Computed values

zinc aluminum bismuth oxide Zn₂AlBiO₆ (R3, #146) by RPA@r2SCAN -> E_f -1.82 eV atom⁻¹
WPt4 (I4/m) by r2SCAN -> E_f -0.28 eV atom⁻¹
chromium cobalt germanide CrCoGe (P6₃/mmc, #194) by PBEsol -> E_f -0.12 eV atom⁻¹
RbCuAg2TeSe (Cm) by HSE06 -> E_f -0.51 eV atom⁻¹
aluminum niobium oxide AlNbO₄ (F4̄3m, #216) by HSE06 -> E_f -2.97 eV atom⁻¹
La2ZnNiO6 (R-3) by HSE06 -> E_f -2.35 eV atom⁻¹
Mg-Pt-Ag compound Mg₂PtAg (P4/mmm, #123) by PET-MAD-S 1.6 (machine-learned potential) -> E_f -0.59 eV atom⁻¹
LaZr3N4 (Pm-3m) by HSE06 (remark: doubtful: it includes the strain energy of another functional's geometry) -> E_f -1.47 eV atom⁻¹
Be2SnPbP4 (I-4) by PET-OMAD-S (machine-learned potential) -> E_f -0.11 eV atom⁻¹
ordered Ba₀.₁₂₅Sr₀.₈₇₅Ge₂ (Pm, #6) by PBEsol -> E_f -0.51 eV atom⁻¹
cobalt silicide Co₅Si (Cmmm, #65) by optB88-vdW (remark: doubtful: it includes the strain energy of another functional's geometry) -> E_f -0.12 eV atom⁻¹
Zr-Ag-Al compound Zr₂AgAl₃ (R3̄m, #166) by r2SCAN -> E_f -0.50 eV atom⁻¹